## Ti<sub>2</sub>CN in R-3m, F<sub>N</sub> center, 1 out of 7
PBEsol results
lattice parameter along the a axis: 3.015 Å
c lattice constant: 14.83 Å
average distance from the dopant site to its 6 nearest neighbors: 2.277 Å
ΔV<sub>atom</sub>/V<sub>atom</sub>: 1.469 %